Simulation summary

GaAu4La2Ge3 (space group P-4m2, tetragonal), Tl atom occupying a Ga lattice site (Tl_Ga), substitution level 1/4 by hybrid DFT (HSE06) => substitution energy 1.03 eV
Ga8P2As5Sb (space group Pm, monoclinic), Zn atom occupying a Ga lattice site (Zn_Ga) (site 5 of 8), substitution level 1/16 by DFT (PBEsol) => substitution energy 0.46 eV
BiCuCa (space group P63mc, hexagonal), Sn atom occupying a Bi lattice site (Sn_Bi), substitution level 1/8 by DFT (r2SCAN) (remark: doubtful: it relaxed to a cell whose proportions differ from the given one's by over 8%) => substitution energy 0.14 eV
W3TaS4Se4 (space group Pmm2, orthorhombic), Sb atom occupying a Se lattice site (Sb_Se) (next to 3 W), substitution level 1/8 by r2SCAN+D3(BJ) => substitution energy 2.32 eV